Formula & Space group & Theory & Mean atomic volume [Å³/atom] \\
\hline
Hf2NbAl & Cmcm & r2SCAN & 19 \\
MgMnO3 & R-3 & HSE06 & 10 \\